Computed values

Formula & Case & Method & Remark & Result \\
\hline
Ru(CH$_{2}$CHCHCH)(ads) on Ru(10$\bar{1}$1) & - & rev-vdW-DF2 & - & net charge of the adsorbed species by Bader analysis -0.39 e; work function shift on adsorption at 1 adsorbate per 0.93 nm² -0.74 eV; highest harmonic vibrational frequency of the adsorbate 3090 cm⁻¹ \\
MeCHO adsorbed on amorphous HfO2 with 6.7 OH per nm² & coverage 0.84 per nm², intact & r2SCAN+rVV10 & one small patch, and a learned potential made the glass; a bond of the surface opens & surface distortion energy 3.02 eV; deformation energy of the adsorbate 1.84 eV; interaction energy of adsorbate and substrate frozen in their adsorbed geometries -6.09 eV; change in nonlocal dispersion energy on adsorption -0.28 eV \\
the gas-phase reaction NiI2 + NH3 → NiI(NH2) + HI & - & transition-state theory on CCSD(T)//PBE0-D3(BJ) & not checked against measurements; the saddle lies below the separated products; the program warned about an electronic state; the barrier from the reactants' complex may be much higher & log10 of the reaction frequency per molecule (s⁻¹) in 100 Pa of co-reactant at 200 °C -2.7; log10 of the reaction frequency per molecule (s⁻¹) in 100 Pa of co-reactant at 300 °C -1.4; log10 of the reaction frequency per molecule (s⁻¹) in 100 Pa of co-reactant at 400 °C -0.4 \\
an O vacancy in amorphous In-Ga-Zn oxide (In:Ga:Zn = 1:3:6) & 154-atom sample no. 6 & r²SCAN & a learned potential made the glass; not checked against measurements; the RPA puts such levels lower in energy & E$_{CBM}$ − ε(+2/0), each charge state in its own ground-state site -0.28 eV \\
adsorbed cyclopentadiene (C5H6) on W(110) & - & detailed balance with unit sticking on RPBE//rev-vdW-DF2 & the same calculation in rev-vdW-DF2 missed its lab check on binding energies & log10 of the desorption rate constant in s⁻¹ at 200 °C 5.0; log10 of the desorption rate constant in s⁻¹ at 300 °C 7.2; log10 of the desorption rate constant in s⁻¹ at 400 °C 8.8 \\
otherwise clean Si(001) 2×1 surface with one Ge atom in the nearest equivalent outermost-layer site not bonded to the site & reaction SiH2Cl* → SiHCl* + H* (decomposition of an adsorbed fragment; the group's H moves to a surface Si atom that is three or more bonds from its site, and its Si atom bonds to a surface Ge atom that is two bonds from its site) at the two atoms of one dimer (Si-SiH2Cl and Si-Cl), 2.36 nm² cell & rev-vdW-DF2//r2SCAN+rVV10 & not checked against measurements; a bare dimer is flat rather than buckled in some state & reaction energy, E(products) − E(reactants) -0.13 eV; reaction energy to the product, at the best site found -0.84 eV \\
gaseous GeCl(NH2)3⁻ & doublet, anion of: triaminochlorogermane & ωB97X-D3(BJ) & - & minimum Hirshfeld fragment spin population ρ$_{s}$ among the NH₂ ligands 0.05; maximum Hirshfeld spin population (α − β) of one NH₂ fragment 0.17 \\
bare Co(0001) slab & C atom (in C2H5; bonded to 2 H and C, and to 3 Co of the surface) of reacted AlEt3 (split into C4H10Al (on Co) and C2H5 (on Co)), coverage 1.19 per nm² & r2SCAN on r2SCAN+rVV10 geometries & other products may be lower & Bader charge on C in the ground state -0.39 e; net Bader charge of the core-ionized carbon atom, core-hole charge included -1.18 e; core-hole-induced increase in the adsorbate's Bader electron count (overestimates CT) 0.69 \\